compound; space group; case; theory; remark; result
wurtzite GaN alloyed with In at 33.3% of the cation sites; -; (0001) thin film under -2% biaxial strain, one quasirandom Ga32In16N48 supercell; LDA; not checked against measurements; "basal-plane static dielectric constant at fixed strain 10.49; ε_zz (static, z ∥ c) at constant strain 11.80"
zinc-blende SiGe; No. 216; complex formed by a Si monovacancy and a Ge monovacancy (V_Si–V_Ge), an ordered alloy, charge +1, spin 1/2, about Cs symmetry, nucleus: Si with 4 Ge at 2.39 to 2.43 Å, 3.92 Å from the atom with the most spin, mean of 2 alike; DD-PBE0 on HSE06 geometries; -; atomic spin population (Voronoi partitioning) 0.011 electrons
gas-phase dissociative ionization e⁻ + Sc(MeCp)2 → Sc(MeCp) + MeCp⁺ + 2 e⁻; -; -; PBE0-D3(BJ)//ωB97X-D3(BJ); "not checked against measurements; a ground state's spin is unsure"; thermochemical threshold at 0 K 12.23 eV
the reaction cyclo[C(C)CHCHCHCH]* → CHCHCHC(C)CH* on Ni-terminated δ-Ni2Si(100) (axes b < a < c); -; -; rev-vdW-DF2; -; "length of the breaking C-C bond at the TS 2.11 Å; abs(ν_imag) at the TS, rigid slab 318 cm⁻¹; transition-state net Bader charge of the adsorbate -1.90 e; ZPE(TS) − ZPE(reactant state) -0.11 eV"